| Crystal | Symmetry | Method | Maximum local magnetic moment [μB] | μ_0M_s [T] | Absolute spin polarisation at the Fermi level [%] | E(lowest non-FM order) − E(FM) [meV per magnetic atom] |
|---|---|---|---|---|---|---|
| BaNiN | Cmcm | r²SCAN+rVV10 | 0.47 | 0.00 | 0.0 | -26 |